DFT results

At the HSE06 level, TiZnGa (P63/mmc) shows a bulk modulus of 121 GPa.
According to r2SCAN, RuNiSi (P4/nmm) (on the lattice of PtNiSi) has a bulk modulus of 199 GPa.